Calculations on C26H38N6S2 (space group P-1) with r2SCAN+rVV10 yield an energy above hull (E_hull) of 136 meV atom⁻¹, a cohesion energy of 4.59 eV per atom and a crystal density of 1.33 g/cm3.
Calculations on CrB2O6 (space group Ibam) with r2SCAN meta-GGA yield an electron band mass of 5.90 mₑ.
With r2SCAN+rVV10, we obtain for SrSn2Sb (space group No. 123) a 450 nm reflectance of 77 %, a 550 nm reflectance of 78 %, a 633 nm reflectance of 80 % and a 650 nm reflectance of 80 %.
Calculations on Y4InSnN (space group No. 63) with r2SCAN meta-GGA yield a PDOS(EF) of yttrium 4d orbitals per eV per atom of Y of 0.15, a PDOS(EF) of indium 5s orbitals per eV per atom of In of 0.005, a PDOS(EF) of indium 5p orbitals per eV per atom of In of 0.070, a PDOS(EF) of tin 5s orbitals per eV per atom of Sn of 0.004, a PDOS(EF) of tin 5p orbitals per eV per atom of Sn of 0.026 and a PDOS(EF) of nitrogen 2p orbitals per eV per atom of N of 0.007.
Calculations on GeTe2O6 (space group No. 15) with r2SCAN + SOC yield a r2SCAN+SOC band gap of 3.78 eV.
With r2SCAN meta-GGA, we obtain for Ni2Ga2Sn (space group No. 164) an atomic volume of 15.2 Å³ per atom.
With r2SCAN meta-GGA, we obtain for Sc2NbCo2 (space group No. 71) a ⟨q_Bader⟩(Sc) of 1.49 e, a ⟨q_Bader⟩(Nb) of -0.03 e and a ⟨q_Bader⟩(Co) of -1.47 e.
Calculations on Ca2ZnBi2 (space group No. 72) with r2SCAN+rVV10 yield a ρλ product along the least favorable axis of 233 ×10⁻¹⁶ Ω m².